compound; space group; case; method; result
MgAgAlSe₃ (magnesium silver aluminum selenide); Cm; -2% uniaxial strain along [010]; evGW0@r2SCAN; computed bandgap 2.30 eV
C₃F₆; P-1; at 2 GPa; rVV10; lowest zone-center optical phonon frequency (negative if imaginary) 51.41 1/cm